Computed values

Calculations on K2AgVCl6 (P-3m1, trigonal) with HSE06 yield a largest spin moment on one atom of 1.908 μB.
With PBEsol, we obtain for Ca3SnSe4 (P4/mmm, tetragonal) a theoretical band gap of 0.27 eV.